CeTa3 [Pm-3m] by PBE → average volume per atom 20.8 Å^3/atom
Ce2 Li1 Os1 [Fm-3m] by r²SCAN+rVV10 → average volume per atom 21.3 Å^3/atom
Pd1 Sc3 [Pnma] by r2SCAN → average volume per atom 21.8 Å^3/atom
Ba2 Ir1 Pt2 [Cmce] by PBEsol → average volume per atom 24.2 Å^3/atom